DFT results

compound	system	method	remark	¹¹⁵In quadrupole coupling C_Q (eQV_zz/h) [MHz]
amorphous indium gallium zinc oxide with an atomic ratio of In:Ga:Zn = 4:1:1	In atom (bonded to 5 O; 3.93 Å from the defect) at an O vacancy (charge +2; the missing O was bonded to 4 In; nearest metals In at 2.0 Å, In at 2.6 Å, In at 2.6 Å, In at 2.7 Å and In at 3.6 Å)	LAK on r2SCAN geometries	such values missed their lab check, which had only other elements; a learned potential made the glass; includes a lasting rearrangement of the glass	337
amorphous In-Ga mixed oxide with a molar In-to-Ga ratio of 2:1	In atom (bonded to 6 O at 2.10 to 2.26 Å), non-defective cell, melt-quench realization 4	LAK on r2SCAN geometries	such values missed their lab check, which had only other elements; a learned potential made the glass	-159